First-principles data

(100) LiF surface, ligand transfer F* + Hhfac → hfac* + HF, which hands hfac to a top Li atom (originally bonded to 5 F), surface unit cell of 1.18 nm² / r²SCAN+rVV10 (remark: the product has a lower form) / new O–Li bond length in the product: 1.98 angstrom